Computed values

amorphous GaZnO_x (Ga/Zn = 1/2), O atom (bonded to 1 Ga and 3 Zn; to 1 Ga and 2 Zn without the defect; 2.49 Å from the defect) at interstitial H (charge -1; as H on metal; nearest metals Zn at 1.7 Å, Ga at 1.7 Å, Ga at 2.7 Å, Zn at 2.8 Å and Zn at 3.1 Å); HSE06 on r2SCAN geometries (remark: such values missed their lab check; a learned potential made the glass; usually not the lowest form at this charge); oxygen-17 quadrupolar coupling C_Q 2.94 MHz
amorphous In₂O₃, O atom (bonded to 3 In; 2.68 Å from the defect) at an O vacancy holding one H (charge +1; as H on metal; the missing O was bonded to 4 In; nearest metals In at 2.3 Å, In at 2.4 Å, In at 2.5 Å, In at 2.6 Å and In at 3.5 Å); LAK on r2SCAN geometries (remark: such values missed their lab check; a learned potential made the glass); oxygen-17 quadrupolar coupling C_Q 3.81 MHz
In-Ga-Zn oxide (amorphous, 1:4:1 metal atomic ratio), O atom (bonded to 3 Ga; 3.35 Å from the defect) at an O vacancy holding one H (charge +1; as H on metal; the missing O was bonded to 1 In and 2 Ga; nearest metals Ga at 2.1 Å, In at 2.5 Å, Ga at 2.6 Å, Ga at 3.2 Å and Ga at 3.4 Å); HSE06 on r2SCAN geometries (remark: such values missed their lab check; a learned potential made the glass); oxygen-17 quadrupolar coupling C_Q 4.55 MHz
amorphous InGaO_x (In/Ga = 2/1), O atom (bonded to 2 In and 2 Ga; 2.22 Å from the defect) at an O vacancy holding two H (charge +2; as one H on metal and a hydroxyl; the missing O was bonded to 1 In and 2 Ga; nearest metals Ga at 1.8 Å, Ga at 2.0 Å, In at 2.6 Å, In at 3.3 Å and In at 3.3 Å); DFT-r2SCAN (remark: such values missed their lab check; a learned potential made the glass; includes a lasting rearrangement of the glass); oxygen-17 quadrupolar coupling C_Q 1.53 MHz; electric field gradient asymmetry parameter 0.88
In-Ga-Zn oxide (amorphous, 1:3:6 metal atomic ratio), O atom (bonded to 1 In, 1 Ga and 2 Zn; 2.98 Å from the defect) at an O vacancy with one H 2.5 Å away (charge -1; as H on metal; the missing O was bonded to 1 Ga and 2 Zn; the metals nearest to the vacant site are Zn at 1.3 Å, Ga at 1.7 Å, Ga at 2.8 Å, Zn at 2.9 Å and Zn at 3.4 Å); HSE06 on r2SCAN geometries (remark: such values missed their lab check; a learned potential made the glass; metals trap two of the electrons, and in HSE06 such forms are almost never as stable as charge +1); oxygen-17 quadrupolar coupling C_Q 1.70 MHz
amorphous Ga₂O₃, O atom (bonded to 4 Ga; 3.70 Å from the defect) at an O vacancy (charge +2; the missing O was bonded to 3 Ga; nearest metals Ga at 1.9 Å, Ga at 2.4 Å, Ga at 2.7 Å, Ga at 3.0 Å and Ga at 3.2 Å); DFT-r2SCAN (remark: such values missed their lab check; a learned potential made the glass); oxygen-17 quadrupolar coupling C_Q -2.59 MHz; electric field gradient asymmetry parameter 0.65
In-Ga-Zn oxide (amorphous, 2:1:2 metal atomic ratio), O atom (bonded to 2 In and 2 Zn at 1.87 to 2.17 Å), defect-free, quenched sample 5; DFT-r2SCAN (remark: such values missed their lab check; a learned potential made the glass); oxygen-17 quadrupolar coupling C_Q -2.24 MHz; electric field gradient asymmetry parameter 0.44
amorphous In-Ga oxide (In:Ga = 1:5), O atom (bonded to 2 In and 1 Ga at 1.85 to 2.27 Å), defect-free, quenched sample 3; DFT-r2SCAN (remark: such values missed their lab check; a learned potential made the glass); oxygen-17 quadrupolar coupling C_Q 4.83 MHz; electric field gradient asymmetry parameter 0.89